[DFT (r2SCAN)] filled skutterudite Co4SnSb12(211) slab, 2 Sb termination above Sb: work function Φ = 4.66 eV
[r²SCAN+U+rVV10] Cr3SeBr7 in P3m1, No. 156: E_f = -0.94 eV atom⁻¹
[DFT (r2SCAN)] Nb2RhAl3 in P63/mmc, (0001) surface, ending in Nb over Rh and, on the other side, ending in 3 Al over Nb: surface energy averaged over both terminations = 2.50 J m⁻², average tensile surface stress (τ11 + τ22)/2 = 2.6 N/m
[r²SCAN with HSE06 band edges] La6WO12 in R-3, No. 148, La self-interstitial (La_i) (remark: further charges may be stable): PL FWHM (300 K, hole capture, initial charge +2) = 0.67 eV